Simulation summary

| formula | symmetry | case | method | remark | result |
|---|---|---|---|---|---|
| Ge₁₁Si | P4̄m2, no. 115 | neutral Ge self-interstitial, 24-atom cell | PBEsol | - | calculated gap between filled and empty levels 0.000 eV |
| Zn₆Se₄TeS | C222, no. 21 | - | PET-MAD-S 1.6 (machine-learned potential) | - | volume 23.1 Å³ per atom |
| Ga₅N₂As₂Sb | R3m, no. 160 | (112̄0) face, 7.4 Å film | r2SCAN+D3(BJ) | - | ionization potential 5.06 eV |
| ScGeSe | P4/nmm, no. 129 | - | HISS | - | bulk modulus 89 GPa |
| CsLiZrF₆ (cesium lithium zirconium fluoride) | P312, no. 149 | (112̄0) face, 8.2 Å film | BEEF-vdW | - | calculated smallest direct gap 4.420 eV |
| ScBr₂I | C2/m, no. 12 | - | r2SCAN+D3(BJ) | - | energy of formation -2.03 eV per atom |
| Ca₅Mg₄Y intermetallic | P4/mmm, no. 123 | neutral vacant Ca site (site 3 of 3), 40-atom cell, from the pure elements | SevenNet-l3i5 (machine-learned potential) | - | defect formation energy 0.98 eV |
| MgCN₂ | R3̄m, no. 166 | - | LDA | - | volume 10.4 Å³ per atom |
| La₂Zr₂BiSb (lanthanum zirconium bismuth antimonide) | Fmm2, no. 42 | - | HSE06 | - | density of states within about 0.4 eV of the Fermi level 0.979 states/eV per atom |
| Sr₂Zn₃Al₄Si (strontium zinc aluminum silicide) | P4̄m2, no. 115 | neutral H interstitial defect, 30-atom cell | r2SCAN+D3(BJ)-ATM | - | density of states within about 0.4 eV of the Fermi level 0.280 states/eV per atom |
| Sr2TiPtO6 | I4/m | (100) surface, 8.2 Å film | HSE06 | - | surface energy 1.35 J/m² |
| AlAg₂BO₄ | I4̄, no. 82 | - | optPBE-vdW | doubtful: it includes the strain energy of another functional's geometry | energy of formation -1.86 eV per atom |
| YRhAl₄Ge₂ (yttrium rhodium aluminum germanide) | R3̄m, no. 166 | (112̄0) face, 6.1 Å film | HSEsol | - | work function 4.43 eV |
| HfB₁₂ (hafnium boride) | Fm3̄m, no. 225 | - | HSE06 | - | density of states within about 0.4 eV of the Fermi level 0.089 states/eV per atom |
| V2MoIr | Fm-3m | Ni substituting for Ir, 1 in 8 | r²SCAN | - | lattice constant a 6.049 Å; mean distance from the doped site to its 8 nearest neighbours 2.607 Å; change in volume per atom -0.411 % |
| BaPtGe3 | I4mm | (100) surface, 9.1 Å film | HSE06 | - | work function 3.81 eV |